With r²SCAN+rVV10, we obtain for La3BiNTe (space group #11) a R(450 nm) of 31 %, a R(550 nm) of 31 %, a R(633 nm) of 30 % and a R(650 nm) of 30 %.
Calculations on SrPb2CrF8 (space group P-1) with r²SCAN+U yield an average electron effective mass of 0.84 m_0.
Calculations on TaPd8Au2 (space group C2/m) with DFT-r2SCAN yield an elastic constant C11 of 280 GPa, an elastic constant C12 of 158 GPa, an elastic constant C13 of 122 GPa, an elastic constant C22 of 243 GPa, an elastic constant C23 of 158 GPa and an elastic constant C33 of 280 GPa.
Calculations on NiPt2 (space group #63) with DFT-r2SCAN yield a magnetic polarization J of 0.42 T and a P(EF) of -48 %.
Calculations on ZnCrF6 (space group #148) with r²SCAN+U yield an average net Bader charge per Zn atom of 1.58 e, an average net Bader charge per Cr atom of 2.36 e and an average net Bader charge per F atom of -0.66 e.
With DFT-r2SCAN, we obtain for Y3Rh3InSn2 (space group #38) a real part of the dielectric function at 633 nm of 5.6 and an imaginary part of the dielectric function at 633 nm of 15.
Calculations on Hf2TiN (space group #71) with DFT-r2SCAN yield an interband ε2 averaged over 800–2500 nm of 24.
Calculations on La10Si8O3 (space group #191) with DFT-r2SCAN yield an interband imaginary permittivity ε″ at 3 eV of 12 and an interband imaginary permittivity ε″ at 5 eV of 9.6.